Within r2SCAN, a (100)-oriented AlPtLaSi$_2$ surface (I4mm) (13.0 Å slab) is found to have a work function Φ of 3.9 eV.
Within HSE06, the (101) surface of CsRu2As2 (I4/mmm) (15.5 Å film) is found to have a work function Φ of 3.9 eV.